Crystal; System; Functional; Remark; Gibbs free energy of activation ΔG‡ at 25 °C for the greatest climb from the reactants or any previously reached minimum [kJ mol⁻¹]; per-bond log10 TST rate (rate in s⁻¹) for 1 M etchant at T = 25 °C
Si–Si bond oxidation by H2O2 in water (SiH2(OH)-Si(SiH3)2GeH3 cluster model of SiGe); 3 further explicit waters, etchant at 1 mol/L, multistep oxidation; PBE0-D3(BJ)/SMD//B3LYP-D4; this method missed its lab check; 72.5; 0.1
the aqueous cleavage of the Ge-Si bond of Ge(SiH3)(OH)2-SiH3 (a cluster model of SiGe) by water (helped by HF); 3 further explicit waters, etchant at 1 mol/L, direct path with no adduct; r2SCAN-D4/SMD//B3LYP-D4; "this method missed its lab check; ωB97M-V's barriers for Ge and SiGe are far above those from measured etch rates"; 150.7; -13.6